We ran r2SCAN meta-GGA on CuAuSn (space group I4/mmm) and found that its D(E) averaged from about 0.2 eV below to about 0.2 eV above EF is 0.283 states/eV per atom. We ran DFT-LDA on NbRhAg2 (space group P4/mmm) and found that its D(E) averaged from about 0.2 eV below to about 0.2 eV above EF is 1.004 states/eV per atom and its Fermi-surface average of vF is 3.494 10⁵ m/s. When Y3Au2Ga (space group P4/mmm) (-0.75% uniaxial strain along [100]) is calculated with r2SCAN meta-GGA, the D(E) averaged from about 0.2 eV below to about 0.2 eV above EF is 0.524 states/eV per atom, the strain energy per atom is 0.234 meV per atom and the uniaxial stress (tension positive) is -0.631 GPa. When In2AlGaN3Sb (space group Cm) (in the unit cell of In2AlGaN3As) is calculated with GGA-PBEsol, the D(E) averaged from about 0.2 eV below to about 0.2 eV above EF is 0.200 states/eV per atom. We ran vdW-DF-cx on Al5N4Sb (space group R3m) and found that its D(E) averaged from about 0.2 eV below to about 0.2 eV above EF is 0.100 states/eV per atom. When Ti2PdAu3 (space group P4mm) (in the unit cell of Zr2PdAu3) is calculated with GGA-PBEsol, the D(E) averaged from about 0.2 eV below to about 0.2 eV above EF is 0.668 states/eV per atom. When TaCuAl2 (space group P4/mmm) is calculated with LAK, the D(E) averaged from about 0.2 eV below to about 0.2 eV above EF is 0.241 states/eV per atom and the Fermi-surface average of vF is 6.823 10⁵ m/s. We ran TM on Ti2Ta5Nb (space group I4/mmm) and found that its D(E) averaged from about 0.2 eV below to about 0.2 eV above EF is 1.604 states/eV per atom. When Hf2Zr2CN3 (space group Cmmm) is calculated with GGA-PBEsol, the D(E) averaged from about 0.2 eV below to about 0.2 eV above EF is 0.257 states/eV per atom, the GH is 175.4 GPa, the Hill Young's modulus EH is 432.1 GPa, the Hill-averaged Poisson ratio is 0.231, the longitudinal wave velocity of the polycrystalline aggregate is 6.941 km s⁻¹ and the transverse acoustic velocity vT in polycrystalline form is 4.104 km s⁻¹. When La2ZrScGe2 (space group Immm) (at 8 GPa) is calculated with r2SCAN meta-GGA, the D(E) averaged from about 0.2 eV below to about 0.2 eV above EF is 1.096 states/eV per atom. When SnIn2S2Te2 (space group R3m) is calculated with GGA-PBEsol, the D(E) averaged from about 0.2 eV below to about 0.2 eV above EF is 0.297 states/eV per atom. We ran HSE06 hybrid DFT on Ga4N3As (space group P3m1) and found that its D(E) averaged from about 0.2 eV below to about 0.2 eV above EF is 0.042 states/eV per atom.